Calculated properties

GGA-PBEsol gives the V(Co)[0] defect in fluorite-type CoSi2 (24-atom simulation cell) a density of states within about 0.4 eV of the Fermi level of 0.338 states/eV per atom. GGA-PBEsol gives O substituting for P in Na2Mn2PAs (P4mm) (1 in 4) a density of states within about 0.4 eV of the Fermi level of 0.564 states/eV per atom, a spin polarisation near the Fermi level of -8.56 %, a net spin moment of the cell of 13.6 μB and a largest spin moment on one atom of 1.827 μB. GGA-PBE predicts that a neutral Sr vacancy in SrAl4 (I4/mmm) (25-atom cell) has a density of states within about 0.4 eV of the Fermi level of 0.285 states/eV per atom. r²SCAN predicts that the W(i)[0] defect in orthorhombic W3VS8 (Pmm2) (24-atom simulation cell) (remark: doubtful: the cells may differ in a second way, such as a distortion that only some of them made, so their differences needn't come from the stated change) has a density of states within about 0.4 eV of the Fermi level of 0.154 states/eV per atom. r²SCAN gives hexagonal ScAuSi (P-62m) a density of states within about 0.4 eV of the Fermi level of 0.225 states/eV per atom. MS2 predicts that the P(N) defect in rhombohedral Ti2CN (R-3m) (x_P = 14.3%) has a density of states within about 0.4 eV of the Fermi level of 0.313 states/eV per atom. DFT-LDA gives the Se(Pd)[0] defect (next to 6 Te) in trigonal Pd2Te2SeS (P3m1) (36-atom simulation cell) a density of states within about 0.4 eV of the Fermi level of 0.456 states/eV per atom. r2SCAN+rVV10 gives tetragonal BaPtSi3 (I4mm) a density of states within about 0.4 eV of the Fermi level of 0.309 states/eV per atom. GFN1-xTB (tight binding) gives orthorhombic NbWMo2S8 (Pmm2) a density of states within about 0.4 eV of the Fermi level of 0.319 states/eV per atom, a shear modulus (Hill average) of 24.89 GPa, a Young's modulus (Hill average) of 64.81 GPa, a highest zone-centre vibration of the computed cell of 426.1 cm⁻¹ and an energy of mixing from WMoS4 and NbMoS4 in the Pmma structure of 1.306 meV/atom. revPBE predicts that the S(Mo)[0] defect in hexagonal MoVS2Se2 (P-6m2) (24-atom simulation cell) has a density of states within about 0.4 eV of the Fermi level of 0.346 states/eV per atom, a spin polarisation near the Fermi level of -7.87 %, a net spin moment of the cell of 3.784 μB and a largest spin moment on one atom of 0.981 μB. GGA-PBE gives the O(i)[0] defect in beta-SrSi2 (I4_1/amd) (30-atom simulation cell) a density of states within about 0.4 eV of the Fermi level of 0.313 states/eV per atom. GGA-PBEsol predicts that cubic NiIn2 (Fm-3m) has a density of states within about 0.4 eV of the Fermi level of 0.458 states/eV per atom. r²SCAN gives Pt2CuAl6 (P-3m1) a density of states within about 0.4 eV of the Fermi level of 0.331 states/eV per atom. GFN1-xTB (tight binding) gives Ge6Si5C (P3m1) a density of states within about 0.4 eV of the Fermi level of 0.159 states/eV per atom. GGA-PBE predicts that Ga substituting for Co in CoNiSi4 (P4/mmm) (1 in 4) has a density of states within about 0.4 eV of the Fermi level of 0.301 states/eV per atom. PBEsol+D3(BJ) predicts that the Pb(In) defect in cubic AuInGa (F-43m) (substitution level 1/8) (remark: doubtful) has a density of states within about 0.4 eV of the Fermi level of 0.314 states/eV per atom.